{"compound": "Si4CGe3", "space_group": "I-42m", "system": "(100) surface, 10.5 Å film", "method": "PET-OMat-S (machine-learned potential)", "surface energy σ [J/m²]": 1.28}
{"compound": "Ba2NiGe", "space_group": "R3m", "system": "(11-20) surface, 6.4 Å film", "method": "r²SCAN", "surface energy σ [J/m²]": 0.55}
{"compound": "(110)-oriented HfY4N5 surface", "space_group": "I4/m, no. 87", "system": "d_slab = 16.0 Å", "method": "r²SCAN", "surface energy σ [J/m²]": 1.86}
{"compound": "Ag2CuSnSe4", "space_group": "I-4", "system": "(100) surface, 8.8 Å film", "method": "r2SCAN+D3(BJ)", "remark": "doubtful: it includes the strain energy of another functional's geometry", "surface energy σ [J/m²]": 0.67}
{"compound": "(001)-oriented MoTa2Ge2Si4 surface", "space_group": "C2, no. 5", "system": "d_slab = 19.8 Å", "method": "PBEsol", "surface energy σ [J/m²]": 2.13}
{"compound": "PtGe2 (platinum digermanide)", "space_group": "Pnnm, no. 58", "system": "(110) face, d_slab = 8.5 Å", "method": "HSEsol", "remark": "doubtful: it includes the strain energy of another functional's geometry", "surface energy σ [J/m²]": 1.15}
{"compound": "NbSiC2", "space_group": "Pmn21", "system": "(100) surface, 9.5 Å film", "method": "PBEsol", "surface energy σ [J/m²]": 2.03}
{"compound": "NbRu5Al4", "space_group": "P4/mmm", "system": "(110) surface, 8.6 Å film", "method": "PET-OMAD-S (machine-learned potential)", "surface energy σ [J/m²]": 2.38}
{"compound": "Ta8Cr", "space_group": "I4/mmm", "system": "(110) surface, 13.8 Å film", "method": "HSE06", "remark": "doubtful: it includes the strain energy of another functional's geometry", "surface energy σ [J/m²]": 2.55}
{"compound": "(010)-oriented MoNbTaP3 surface", "space_group": "Cm, no. 8", "system": "d_slab = 9.8 Å", "method": "r2SCAN+SOC", "remark": "doubtful: it includes the strain energy of another functional's geometry", "surface energy σ [J/m²]": 2.54}
{"compound": "(110)-oriented Ga2AsBi surface", "space_group": "I-42d, no. 122", "system": "d_slab = 10.6 Å", "method": "PBEsol", "surface energy σ [J/m²]": 0.53}
{"compound": "(110)-oriented PtRh2V3 surface", "space_group": "P4/mmm, no. 123", "system": "d_slab = 3.8 Å", "method": "HSE06", "remark": "doubtful: it includes the strain energy of another functional's geometry", "surface energy σ [J/m²]": 2.69}
{"compound": "(100)-oriented HgCd2Te3 surface", "space_group": "Pmn2_1, no. 31", "system": "d_slab = 9.2 Å", "method": "r²SCAN", "surface energy σ [J/m²]": 0.22}
{"compound": "(11-20)-oriented VBaF6 surface", "space_group": "R-3, no. 148", "system": "d_slab = 3.7 Å", "method": "r2SCAN+SOC", "surface energy σ [J/m²]": 0.30}
{"compound": "(100)-oriented SnHgCs2Te4 surface", "space_group": "I-42m, no. 121", "system": "d_slab = 4.5 Å", "method": "HSE06", "surface energy σ [J/m²]": 0.15}
{"compound": "(001)-oriented AuCo8 surface", "space_group": "I4/mmm, no. 139", "system": "d_slab = 7.1 Å", "method": "MACE-MPA-0 (machine-learned potential)", "surface energy σ [J/m²]": 2.22}
{"compound": "(110)-oriented ZnRuHf2 surface", "space_group": "P4/mmm, no. 123", "system": "d_slab = 13.6 Å", "method": "PET-MAD-S 1.6 (machine-learned potential)", "surface energy σ [J/m²]": 1.85}
{"compound": "(110)-oriented AlFeRuTa surface", "space_group": "F-43m, no. 216", "system": "d_slab = 4.2 Å", "method": "r²SCAN", "surface energy σ [J/m²]": 2.59}
{"compound": "(11-20)-oriented Al2B2P3As surface", "space_group": "P3m1, no. 156", "system": "d_slab = 5.3 Å", "method": "PBEsol+D3", "remark": "doubtful: it includes the strain energy of another functional's geometry", "surface energy σ [J/m²]": 0.84}
{"compound": "(11-20)-oriented MoWTa2C4 surface", "space_group": "P3m1, no. 156", "system": "d_slab = 5.9 Å", "method": "PBEsol", "surface energy σ [J/m²]": 3.41}
{"compound": "(001)-oriented Pt3NbTi2 surface", "space_group": "Imma, no. 74", "system": "d_slab = 17.7 Å", "method": "GAM", "remark": "doubtful: it includes the strain energy of another functional's geometry", "surface energy σ [J/m²]": 2.39}
{"compound": "(110)-oriented Pb4GeTe5 surface", "space_group": "I4, no. 79", "system": "d_slab = 21.3 Å", "method": "rev-vdW-DF2", "remark": "doubtful: it includes the strain energy of another functional's geometry", "surface energy σ [J/m²]": 0.39}
{"compound": "(010)-oriented AlGa2Mg3 surface", "space_group": "Ibam, no. 72", "system": "d_slab = 7.1 Å", "method": "PET-OMat-S (machine-learned potential)", "surface energy σ [J/m²]": 0.56}
{"compound": "(101)-oriented GaPtSi surface", "space_group": "P4/nmm, no. 129", "system": "d_slab = 10.1 Å", "method": "r2SCAN+rVV10", "surface energy σ [J/m²]": 1.23}